Computed values

HSE06 hybrid DFT gives Si substituting for Hf paired with a native O interstitial in HfZrO4 (Pc) (polar orthorhombic phase, Hf and Zr in alternate (001) planes, charge -1, spin 1/2, about C1 symmetry, nucleus: Zr with 8 O at 2.13 to 2.45 Å, 2.29 Å from the atom with the most spin) (remark: this charge is never the stable one) a ⁹¹Zr quadrupole coupling constant CQ of -34.3 MHz, an electric field gradient asymmetry parameter of 0.57, a Voronoi spin population of the atom of -0.012 electrons, a net s-electron spin within the atom's projector augmented-wave sphere of -0.003 electrons, a Np↑ − Np↓ in the atom's PAW sphere of -0.001 electrons and a d-orbital spin population in the atom's PAW sphere of -0.008 electrons.
PBEsol on HSE06 geometries predicts that Nb substituting for Zr paired with the H interstitial in m-ZrO2 (charge -1, spin 1/2, about C1 symmetry, nucleus: Zr with 7 O at 2.07 to 2.27 Å, 3.53 Å from the atom with the most spin) (remark: not checked against measurements) has a ⁹¹Zr quadrupole coupling constant CQ of -19.2 MHz.
DD-PBE0 on HSE06 geometries predicts that an O vacancy paired with an O vacancy in ZrSiO4 (I4_1/amd) (charge -1, spin 1/2, about C2 symmetry, nucleus: Zr with 6 O at 2.23 to 2.32 Å, with the most spin) (remark: not checked against measurements; this charge is never the stable one) has a ⁹¹Zr quadrupole coupling constant CQ of -21.6 MHz.